First-principles data

HfO2 (Pca21), (100) surface, 10.5 Å film
functional: PBE0@PBE
calculated bandgap: 6.7 eV
experiment: HfO2 (phase not stated): band gap 5.6 eV (approximate, gate dielectric)

B4 magnesium oxide, (10-10) slab, 11.4 Å film
functional: LAK
calculated bandgap: 3.4 eV
experiment: bulk MgO (NaCl type, Fm-3m): band gap 8.0 eV